Crystal  Space group  Functional  Result
ZnCd7Hg16Mg8S32  I-42m  HSEsol  calculated energy gap including spin-orbit interaction 1.66 eV; ρ 5.71 g cm⁻³; energy relative to the most stable decomposition products 20 meV/atom
In15BiPb8O40  Cm  HSE06 hybrid DFT  calculated energy gap including spin-orbit interaction 1.01 eV
Ga7InSi8O28  P1  HSE06 hybrid DFT  calculated energy gap including spin-orbit interaction 5.53 eV
Ca16Al23SbO52  I-4  HSE06 hybrid DFT  calculated energy gap including spin-orbit interaction 2.92 eV
Zn7Mg40PbN32  Imm2  r²SCANh  calculated energy gap including spin-orbit interaction 1.09 eV; ρ 3.51 g cm⁻³; energy relative to the most stable decomposition products 143 meV/atom
MoGa16Te7Se32  I4/m  HSEsol  calculated energy gap including spin-orbit interaction 2.56 eV; ρ 5.36 g cm⁻³; energy relative to the most stable decomposition products 52 meV/atom
W3TeO12  P1  HSE06 hybrid DFT  calculated energy gap including spin-orbit interaction 3.32 eV
Sn7ZrBa16O32  C2/m  r²SCANh  calculated energy gap including spin-orbit interaction 4.55 eV; ρ 6.58 g cm⁻³; energy relative to the most stable decomposition products 0 meV/atom